compound; system; functional; remark; IR intensity per cell with the field normal to the surface [km/mol]
(101)-oriented alpha-cristobalite SiO₂ with 4.9 Q3 Si-OH surface sites per nm²; band of the O-H stretch of weakly hydrogen-bonded OH bonded to Hf and Si (one mode per cell) at the reacting site after the step O-HfBr3* + NH3 → O-HfBr2(NH2)* + HBr (earlier: HfBr4 binds at O-H and loses Br as HBr), 1.6 nm² cell; rev-vdW-DF2; "not checked against measurements; the product may have lower forms"; 14